We ran rev-vdW-DF2//r2SCAN+rVV10 on the reaction Ru(EtCp)2 → C14H17Ru* + H* (by C-H scission, on the surface's metal atoms; Ru(EtCp)2 = bis(ethylcyclopentadienyl)ruthenium) at a full inhibitor layer of diethyl disulfide (bound by Et2S2 → 2 C2H5S*; 2.8 per nm²), less one molecule per cell, on pristine TiN(100) (surface cell area 1.78 nm²) (remark: not checked against measurements; other bonds change too) and found that its ΔE$_{rxn}$ (separated reactants → adsorbed products) is 1.41 eV.
We ran transition-state theory on optB88-vdW//r2SCAN+rVV10 on the reaction O-H* + HfCpCl3 → O-Hf(C5H5)Cl2* + HCl (HfCpCl3 = trichloro(cyclopentadienyl)hafnium) at a full inhibitor layer of butanethiol (bound by BuSH + OH* → C4H9S* + H2O; 3.3 per nm²), less one molecule per cell, on amorphous HfO$_{2}$ surface with an OH density of 6.7 nm⁻² (lateral cell area 1.19 nm², under 10 Pa of gas) (remark: not checked against measurements; one patch of a glass that a learned potential made; with estimated vibrations) and found that its base-10 logarithm of the per-site net rate in s⁻¹ at 150 °C, assuming no competing reactions is 3.5, its base-10 logarithm of the per-site net rate in s⁻¹ at 250 °C, assuming no competing reactions is 4.1 and its base-10 logarithm of the per-site net rate in s⁻¹ at 350 °C, assuming no competing reactions is 4.0.
We ran r2SCAN+rVV10 on the reaction O-[C10H23Si]* + MoCl5 → O-MoCl4* + [C10H23Si]Cl at a full inhibitor layer of (dimethylamino)dimethyl(octyl)silane (bound by SiMe2(nOct)(NMe2) + H* → SiC10H23* + C2H7N; 2.8 per nm²) on amorphous SiO$_{2}$ surface with an OH density of 4.1 nm⁻² (surface cell area 1.45 nm²) (remark: one patch of a glass that a learned potential made; the slab has a lower form) and found that its Si–Cl distance between the reacting atoms in the transition state is 2.49 Å, its Mo–O distance between the reacting atoms in the transition state is 2.21 Å, its Si–O distance between the reacting atoms in the transition state is 2.06 Å and its Mo–Cl distance between the reacting atoms in the transition state is 2.38 Å.
We ran transition-state theory on rev-vdW-DF2//r2SCAN+rVV10 on the reaction Ru(tmm)(CO)3 → Ru(tmm)(CO)2* + CO (Ru(tmm)(CO)3 = tricarbonyl(trimethylenemethane)ruthenium) at a full inhibitor layer of 3-hexyne (bound by hexyne + H* → C6H11*; 2.8 per nm²), less one molecule per cell, on wurtzite CoO(0001) with 5.7 bridging OH per nm² (a model of native cobalt oxide) (lateral cell area 1.40 nm², under 10 Pa of gas) (remark: not checked against measurements; an unconfirmed saddle; this method nearly closes the oxide's gap; with estimated vibrations) and found that its base-10 logarithm of the per-site net rate in s⁻¹ at 150 °C, assuming no competing reactions is -13.6, its base-10 logarithm of the per-site net rate in s⁻¹ at 250 °C, assuming no competing reactions is -11.2 and its base-10 logarithm of the per-site net rate in s⁻¹ at 350 °C, assuming no competing reactions is -9.4.
We ran transition-state theory on rev-vdW-DF2//r2SCAN+rVV10 on the reaction [C5H6O2]H* + HfCpCl3 → [C5H6O2]Hf(C5H5)Cl2* + HCl (HfCpCl3 = trichloro(cyclopentadienyl)hafnium) at a full inhibitor layer of acetylacetone (enol) (bound by Hacac → C5H7O2* + ½ H2; 2.5 per nm²) on bare ruthenium(0001) (lateral cell area 1.57 nm², under 10 Pa of gas) (remark: not checked against measurements; from a constrained structure, not a true saddle; the products lie above the transition state; with estimated vibrations) and found that its base-10 logarithm of the per-site net rate in s⁻¹ at 350 °C, assuming no competing reactions is -2.6.
We ran r2SCAN+rVV10 on a full inhibitor layer of (dimethylamino)dimethyl(3,3,3-trifluoropropyl)silane (bound by SiMe2(C2H4CF3)(NMe2) → SiC6H13NF3* + CH3*) on bare W(110) (1.48 nm² cell, 1.3 molecules per nm²) (remark: this method missed its lab check on layers' densities and losses; this form may be reached only by further steps) and found that its mean per-molecule reaction energy (ΔE) is -2.88 eV.
When the reaction O-[C5H10F3Si]* + MoO2Cl2 → O-MoOCl2(O[C5H10F3Si])* at a full inhibitor layer of (dimethylamino)dimethyl(3,3,3-trifluoropropyl)silane (bound by SiMe2(C2H4CF3)(NMe2) + H* → SiC5H10F3* + C2H7N; 1.8 per nm²) on amorphous Al$_{2}$O$_{3}$ surface with an OH density of 7.2 nm⁻² (surface cell area 1.11 nm²) is calculated with r2SCAN+rVV10 (remark: one patch of a glass that a learned potential made; the slab has a lower form), the d$_{short}$(Si-O) of the reacting pairs at the TS is 1.88 Å, the reacting Si-O distance at the transition state (longer of two) is 2.05 Å and the Mo–O distance between the reacting atoms in the transition state is 2.04 Å.
When the reaction Hf(MeCp)2Me2 → C14H19Hf* + H* (by C-H scission; Hf(MeCp)2Me2 = dimethylbis(methylcyclopentadienyl)hafnium) at a full inhibitor layer of butanethiol (bound by BuSH → C4H9S* + ½ H2; 6.1 per nm²), less one molecule per cell, on bare copper(111) (lateral cell area 1.48 nm², under 10 Pa of gas) is calculated with transition-state theory on r2SCAN+rVV10 (remark: not checked against measurements; an unconfirmed saddle; with estimated vibrations), the Arrhenius activation energy of the reaction from the adsorbed state at 250 °C is 2.77 eV, the log10 A (s⁻¹), reaction from the adsorbed state, 250 °C is 14.1, the common logarithm of the forward reaction rate coefficient (per second, from the adsorbed state) at 250 °C is -12.6 and the log10 of the reaction probability at 250 °C is -25.6.
We ran transition-state theory on optB88-vdW//r2SCAN+rVV10 on the reaction Si-H* + HfCp(NMe2)3 → Si-Hf(C5H5)(NMe2)2* + HNMe2 (HfCp(NMe2)3 = (cyclopentadienyl)tris(dimethylamido)hafnium) on (0001) face of 4H-SiC with a single hydrogen atom on every outermost silicon (lateral cell area 0.98 nm², under 10 Pa of gas) (remark: r2SCAN+rVV10 missed its lab check on sticking probabilities; from a constrained structure, not a true saddle; on the hexagonally stacked one of this polytype's two terraces; with estimated vibrations) and found that its Arrhenius activation energy of the reaction from the adsorbed state at 250 °C is 1.80 eV, its common logarithm of the forward reaction rate coefficient (per second, from the adsorbed state) at 250 °C is -6.8 and its log10 of the reaction probability at 250 °C is -18.4.
When H2O adsorbed on a full inhibitor layer of ethanol (bound by EtOH + OH* → C2H5O* + H2O; 3.4 per nm²) on amorphous WO$_{3}$ with 4.1 OH/nm² (model of the native oxide on W) (lateral cell area 1.46 nm², under 10 Pa of gas) is calculated with transition-state theory on rev-vdW-DF2//r2SCAN+rVV10 (remark: r2SCAN+rVV10 missed its lab check on layers' densities and losses; one patch of a glass that a learned potential made), the base-10 logarithm of the equilibrium fractional coverage of the intact adsorbate at 250 °C, without reactions is -7.9.
When the reaction C2H2N3* + H2O → triazole + OH* at a full inhibitor layer of 1,2,4-triazole (bound by triazole + NH2* → C2H2N3* + NH3; 3.4 per nm²) on a-Si$_{3}$N$_{4}$ with 4.3 NH$_{2}$/nm² and 4.3 NH/nm² (lateral cell area 1.16 nm², under 10 Pa of gas) is calculated with transition-state theory on optB88-vdW//r2SCAN+rVV10 (remark: r2SCAN+rVV10 missed its lab check on layers' densities and losses; its edge-sharing tetrahedra may be unusually reactive; one patch of a glass that a learned potential made; the slab has a lower form), the E$_{A}$ (Arrhenius) for volatile product desorption at 250 °C is 1.01 eV and the lg(k$_{des}$/s⁻¹) for gaseous product desorption, T = 250 °C is 7.0.